Calculated properties

ordered Si0.5Sn0.5 (Cm, no. 8) by DFT-PBEsol → shortest distance from Si to its first shell of neighbours 2.406 Å, longest distance from Si to its first shell of neighbours 2.690 Å
W2MoGe3Si3 (Cm, no. 8) by DFT-PBE → shortest distance from Si to its first shell of neighbours 2.575 Å, longest distance from Si to its first shell of neighbours 2.753 Å